First-principles data

## Rh₂Co₃Ni (C2/m)
r2SCAN+rVV10 results
remark: doubtful: it includes the strain energy of another functional's geometry
formation energy per atom: 0.0 eV/atom

## ordered Mg₀.₅Zn₀.₅S₀.₅Se₀.₅ (R3m), at 0.5 gigapascals
r²SCAN results
calculated smallest valence-to-conduction band gap at the same k-point: 2.231 eV

## Ca₄Pt₂FeNiN₂ (I4/mmm), biaxial ε∥ = +1.6%, (001) plane
HSE results
remark: doubtful
calculated VBM–CBM gap: 0.0 eV

## L12 CrPt3 (Pm-3m)
PBEsol+SOC results
electronic DOS in a window of about ±0.4 eV centered on the Fermi energy: 1.108 states/eV per atom
maximum local spin moment: 2.708 μ_B
max. abs. orbital moment on a single atom: 0.147 μ_B
measured: ordered moment = 2.22 μB (for Cr, 300 K, ordered alloy)

## Ni₅Sn (Cmmm)
vdW-DF-C09 results
calculated VBM–CBM gap: 0.0 eV

## K₂CdSnS₄ (I4̄2m), at 1.5 gigapascals
GGA-PBEsol results
atomic volume: 24 Å3/atom

## NiGaP (F4̄3m)
SOGGA11 results
remark: without LO-TO splitting
highest-frequency Γ mode without LO–TO splitting: 204 cm-1

## HfNiP (P-6m2)
MS-B86bl results
formation energy per atom: -1.1 eV/atom

## LaMg₂As₂ (C2/m)
optPBE-vdW results
electronic DOS in a window of about ±0.4 eV centered on the Fermi energy: 0.414 states/eV per atom

## ZrMo2CN2 (I4mm), on the lattice of ZrNb2CN2
rMS-RPBEl results
electronic DOS in a window of about ±0.2 eV centered on the Fermi energy: 0.441 states/eV per atom

## Al3P2As (Imm2), +1% biaxial strain in the (100) plane
r²SCAN results
calculated VBM–CBM gap: 1.7 eV

## Mg2CrSO8 (Amm2)
PET-OMAD-S (machine-learned potential) results
aggregate shear-wave velocity VS: 3.818 km s⁻¹
Debye temperature from elastic constants: 555.0 K